With r2SCAN+rVV10, we obtain for GaSe2 (space group #2) a layer thickness between outermost nuclei of 3.20 Å, a layer spacing in the crystal of 5.73 Å and a shortest contact between layers of 3.43 Å.

Calculations on C8H8CuN4NaO2Se4 (space group #14) with r2SCAN+rVV10 yield a layer thickness between outermost nuclei of 10.21 Å, a layer spacing in the crystal of 7.77 Å and a shortest contact between layers of 2.02 Å.

With r2SCAN+rVV10, we obtain for aluminium monoselenide (space group #12) a layer thickness between outermost nuclei of 3.19 Å, a layer spacing in the crystal of 5.47 Å and a shortest contact between layers of 3.65 Å.

With r2SCAN+rVV10, we obtain for Y3C2 (space group #166) a layer thickness between outermost nuclei of 5.43 Å, a layer strain when freed of 0.2 %, a layer spacing in the crystal of 9.35 Å and a shortest contact between layers of 4.42 Å.

Calculations on Ag3NiCl8 (space group #12) with r2SCAN+U+rVV10 yield a layer thickness between outermost nuclei of 3.02 Å, a layer spacing in the crystal of 5.68 Å and a shortest contact between layers of 3.43 Å.

With r2SCAN+rVV10, we obtain for C10H8N6Se2Zn (space group Cmce) a layer thickness between outermost nuclei of 8.34 Å, a layer spacing in the crystal of 7.83 Å and a shortest contact between layers of 2.94 Å.

Calculations on C5H4CuN2O4 (space group P21/c) with r2SCAN+rVV10 yield a layer thickness between outermost nuclei of 7.39 Å, a layer spacing in the crystal of 8.25 Å and a shortest contact between layers of 1.79 Å.

Calculations on RhTeBr (space group #156) with r2SCAN+rVV10 yield a layer thickness between outermost nuclei of 2.95 Å, a layer strain when freed of -0.2 %, a layer spacing in the crystal of 6.24 Å and a shortest contact between layers of 3.93 Å.